DFT results

At the DFT-HSE06 level, the (11-20) facet of rhombohedral CdAlSbSe (#160) (thickness t = 6.5 Å) shows an electron affinity (EA) of 4.07 eV.
According to r2SCAN+D4, In7GaSe6S2 (P3m1) has a theoretical largest gap near EF of 0.895 eV and a theoretical energy gap between occupied and unoccupied states of 0.895 eV.
According to DFT-HSE06, the (001) facet of monoclinic AgBO2 (#15) (thickness t = 9.5 Å) has a surface energy σ of 0.55 J/m2.
According to DFT-r2SCAN, matlockite-type BaFI (#129) (remark: doubtful: it includes the strain energy of another functional's geometry) has a ΔHf of -3.29 eV/atom.
At the optB88-vdW level, the (010) facet of monoclinic Cd2Hg2ZnS5 (#8) (thickness t = 6.1 Å) shows an ionization energy of 5.83 eV.
According to PET-MAD-S 1.6 (machine-learned potential), the (100) facet of orthorhombic BaSr2Pd2 (#36) (thickness t = 8.9 Å) has a surface energy σ of 0.65 J/m2.
According to DFT-HSE06, VGa3 (I4/mmm) has a theoretical band gap of 0.00 eV.
According to r2SCAN+D3(BJ), tetragonal MgAuSb (#119) ((001) biaxial strain, ε∥ = -2%) has an average DOS within approximately ±0.4 eV of the Fermi level of 0.144 states/eV per atom.